Computed values

crystal; symmetry; system; theory; remark; result
BiGe2HfO8 (100) surface; I-4m2; thickness t = 10.2 Å; r2SCAN; -; work function φ 6.94 eV
rock-salt CrN; -; Al substitutional on Cr, x_Al = 6.25%; PBEsol+DMFT; not the ground state; "highest long-lived on-site d-electron moment in the paramagnetic (PM) phase 2.651 μ_B; instantaneous d-shell moment (maximum over sites) 2.906 μ_B"
Cd2MgS2Te; P3m1; -; HSE06; -; calculated lowest direct band-gap energy E_dir 1.012 eV
Cu2Se4SnTl2 (110) surface; Fmm2; thickness t = 4.0 Å; HSE06; -; "mean nearest-neighbour distance 2.495 Å; separation of the film's two opposite outermost atomic planes 3.123 Å; smallest interatomic separation 2.303 Å"
NO2Zr8; -; slab cut parallel to the (10-10) plane, slab thickness of about 12 Å, indexed in the ordered cell, O atoms nearest the surface replaced with Se; r2SCAN; -; near-Fermi-level density of states (DOS, window half-width ≈ 0.2 eV) 0.823 states/eV per atom
BaTl2O2; R-3m; -; LDA; -; volume per atom 21.2 Å3/atom
Hf5SSe9; Cm; -; PET-OMat-S+D3(BJ) (machine-learned potential); -; min. optical phonon freq. at Γ (imag. as negative) 33.52 cm^-1
AlMo4S8 (001) surface; I-4m2; thickness t = 14.5 Å; r2SCAN+D3(BJ); doubtful: it includes the strain energy of another functional's geometry; specific surface energy 0.68 J/m^2
AuCuSi2; P2/m; neutral Au-on-Si antisite, pure-element reservoirs, 32-atom supercell; vdW-DF2; doubtful: it includes the strain energy of another functional's geometry; ΔEf 0.86 eV
HfAgGe2; P4/nmm; (100) surface, 5.8 Å film; rev-vdW-DF2; -; near-Fermi-level density of states (DOS, window half-width ≈ 0.2 eV) 0.566 states/eV per atom
C4Mo2TaW; P3m1; N substitutional on C (next to 3 Ta and 3 W), 1-in-16 replacement; HSE06; -; energy of substitution -1.80 eV
Na2Li2CaBi2; R-3m; (11-20) surface, 12.3 Å film; r2SCAN+D3(BJ)-ATM; -; E_vac − E_CBM 2.91 eV
Al7As5Sb2; R3m; neutral As vacancy (site 3 of 5), 42-atom cell; r2SCAN; -; "net magnetic moment of the simulation cell (spin only) 1.079 μ_B; largest local magnetic moment (spin contribution) 0.083 μ_B"
In3Ni2; P-3m1; Ta substitutional on Ni, 1-in-12 replacement; PBEsol; -; near-Fermi-level density of states (DOS, window half-width ≈ 0.4 eV) 0.421 states/eV per atom
NiPt2Si4 (11-20) surface; R-3m; thickness t = 7.5 Å; PBEsol; -; near-Fermi-level density of states (DOS, window half-width ≈ 0.2 eV) 0.426 states/eV per atom
Al6GaP7; R3; neutral Al vacancy defect (site 2 of 2), calculated in a cell of 28 atoms; vdW-DF2; -; "net magnetic moment of the simulation cell (spin only) 3 μ_B; largest local magnetic moment (spin contribution) 0.267 μ_B"
GeLa2S5 (100) surface; Pbam; thickness t = 3.9 Å; PBEsol; -; specific surface energy 0.66 J/m^2
Al4CaPt (110) surface; Cmcm; thickness t = 4.0 Å; MS0; doubtful; near-Fermi-level density of states (DOS, window half-width ≈ 0.2 eV) 0.512 states/eV per atom
A15 Nb3Si; Pm-3n; Cd substitutional on Si, 1-in-8 replacement; PET-MAD-S 1.6 (machine-learned potential); -; energy of substitution 2.44 eV
AlGaN4Sc2; I-4; neutral Al vacancy defect, pure-element reservoirs, 32-atom supercell; PBEsol; -; ΔEf 9.50 eV
IrMgO6Zn2; R3; neutral Li in an interstitial position, calculated in a cell of 40 atoms; HSE06; -; near-Fermi-level density of states (DOS, window half-width ≈ 0.4 eV) 0.338 states/eV per atom
RbMgBi; P4/nmm; (100) surface, 7.4 Å film; HSE06; -; specific surface energy 0.38 J/m^2
Mg2Pt9Ru; P4/mmm; -; mBEEF; -; near-Fermi-level density of states (DOS, window half-width ≈ 0.4 eV) 0.901 states/eV per atom
Ag2Al3; R-3m; (0001) surface, 10.8 Å film; OFR2; -; near-Fermi-level density of states (DOS, window half-width ≈ 0.2 eV) 0.406 states/eV per atom
PdRhY2 (110) surface; Fm-3m; thickness t = 9.7 Å; mBEEF; -; work function φ 3.45 eV
WCr3Al2C2; P3m1; -; PBEsol; -; "C33 378.7 GPa; C44 142.5 GPa; Poisson's ratio νH in the Hill approximation 0.226; longitudinal sound velocity vl (polycrystalline) 7.205 km s⁻¹; S-wave velocity of the polycrystalline material 4.286 km s⁻¹; θD^el 627.4 K"
Pt3AuSb8; R-3; -; PET-OMat-S (machine-learned potential); -; volume per atom 24.1 Å3/atom
AuBa2P (11-20) surface; R3m; thickness t = 11.4 Å; LDA; -; calculated lowest direct band-gap energy E_dir 0.705 eV
MoSe6VW; Cm; nanosheet, 2 layers thick; r2SCAN+D3(BJ); -; largest local magnetic moment (spin contribution) 0.942 μ_B
CuS3SrY; P2_1/m; neutral S vacancy defect (next to 2 Sr and 3 Y), calculated in a cell of 36 atoms; AM05; doubtful; "net magnetic moment of the simulation cell (spin only) 0.332 μ_B; largest local magnetic moment (spin contribution) 0.073 μ_B"
L12 Ir3V; -; W substitutional on Ir, 1-in-24 replacement; BLYP; doubtful: it includes the strain energy of another functional's geometry; energy of substitution 0.47 eV
ordered RuGe0.25Si0.75 (110) surface; P4/mmm; thickness t = 6.2 Å; PBEsol; -; near-Fermi-level density of states (DOS, window half-width ≈ 0.2 eV) 0.581 states/eV per atom